First-principles data

With DFT (LDA), we obtain for Ge$_3$Mo$_8$Si$_3$V$_2$ [C2] (remark: doubtful: it includes the strain energy of another functional's geometry) a ΔH$_f$ of -0.37 eV atom⁻¹.
Calculations on monoclinic zinc tungstate(001) (9.8 Å film) with HSE06@PBE yield a calculated band-gap energy of 4.75 eV.